First-principles data

We ran SevenNet-0+D3(BJ) (machine-learned potential) on triclinic ClFO₃Te₂ (space group P1) and found that its shear modulus (Hill average) is 10.81 GPa, its Young's modulus (Hill average) is 28.21 GPa, its highest zone-centre vibration of the computed cell is 671.9 cm⁻¹, its Poisson's ratio (Hill average) is 0.304, its longitudinal speed of sound in a polycrystal is 2.773 km/s and its transverse speed of sound in a polycrystal is 1.471 km/s.